Mg2HgCdSe4 (P-4m2), (001) surface
functional: r2SCAN+rVV10
remark: may be polar
surface energy: 1.33 J/m²

orthorhombic Ta2Pd3Se8 (Pbam)
functional: r²SCAN
modulus of rigidity (G): 17 GPa
Young's modulus (Y): 42 GPa

monoclinic Ti5Ir (C2/m)
functional: r²SCAN
K0: 146 GPa

orthorhombic Li2MgZrO4 (Imm2)
functional: r2SCAN+rVV10
volume per atom: 9.8 Å^3/atom

ZnAlPSe (R3m), Co on Al's site
functional: the study of a defect (r2SCAN, against HSE06's band edges)
E_form (mid-gap Fermi level, growth conditions favoring the defect): 1.51 eV

orthorhombic Mg5Rh14B10 (Fmmm), (011) face
functional: r²SCAN
electron work function: 4.49 eV

monoclinic Ti4N (C2/m)
functional: r²SCAN
D_calc: 4.71 g/cm^3
energy above the convex hull of competing phases: 14 meV per atom
crystal binding energy relative to isolated atoms: 5.55 eV atom⁻¹
density of states at the Fermi level: 0.48 per eV per atom

monoclinic CaSb2H2F14 (P21/c)
functional: r²SCAN
remark: with most of the surface rearranged
equilibrium crystal shape (ECS) elongation: 1.57
flatness of the equilibrium crystal shape: 1.03
mean surface energy of the equilibrium morphology: 0.18 J/m²
formation energy ΔEf for a 5 nm crystallite: -2.595 eV atom⁻¹
sphericity (Wulff construction): 0.86

cubic Li2CuSn (F-43m)
functional: r2SCAN+rVV10
modulus of rigidity (G): 39 GPa
Young's modulus (Y): 96 GPa

tetragonal Ga16SnGe7S8 (I-4)
functional: r2SCANh
ΔHf: -0.38 eV atom⁻¹

tetragonal PbNi2V2O8 (I41cd)
functional: r2SCAN+U
theoretical band gap: 3.14 eV

tetragonal ZnIn2GeN4 (I-42m)
functional: r²SCAN
DOS effective mass of electrons mde: 0.10 m₀
m*_DOS,h: 2.06 m₀
minimum CB to CB+1 separation ΔE_min around the CBM: 2.92 eV
electron effective mass in the lightest direction: 0.10 m₀
electron effective mass in the heaviest direction: 0.11 m₀
abs(Ec↑ − Ec↓): 0.00 eV

orthorhombic ZnInAsTe (Pmn21)
functional: G0W0 with spin-orbit coupling
theoretical band gap: 1.15 eV

Ta2GaC MAX phase (P63/mmc)
functional: r²SCAN
K0: 211 GPa

tetragonal CsBr2F (P4/mmm)
functional: G₀W₀@r2SCAN
theoretical Eg^G₀W₀: 4.65 eV

rhombohedral Al2CO (R-3m), interstitial Na (Na_{i})
functional: the study of a defect (r2SCAN, against HSE06's band edges)
E_form (mid-gap Fermi level, growth conditions favoring the defect): 3.14 eV
formation energy of the interstitial with the Fermi level at midgap, referenced to the pure element: 2.92 eV